First-principles data

We ran DD-PBE0 on HSE06 geometries on the point defect Pt_{Ti} in rutile (titania) (charge -1, spin 1/2, about D2h symmetry, nucleus: Ti with 6 O at 1.91 to 2.01 Å, 2.95 Å from the atom with the most spin, mean of 2 alike) (remark: not checked against measurements) and found that its nuclear quadrupole coupling constant CQ of ⁴⁷Ti is 17.7 MHz.